Simulation summary

According to DFT-HSE06, YMg5Zn14O(OH)20F19 (P1) has a computed band gap of 5.02 eV.
At the DFT-HSE06 level, ScRhTe (No. 186) shows a computed band gap of 0.54 eV.
According to r²SCAN+rVV10, AgBiS₂ (No. 152) has a computed band gap of 1.10 eV. In experiments on AgBiS2 (phase not stated), the band gap is 0.9 eV (reflectivity).
According to r²SCAN+rVV10, HfSnN₂ (No. 160) has a computed band gap of 0.91 eV.